First-principles data

compound	space group	method	formation energy per atom [eV atom⁻¹]
triclinic MgMn8Si10O30	P1	r2SCAN+U	-2.7
orthorhombic BaGd2NiO5	Immm	r2SCAN	-3.0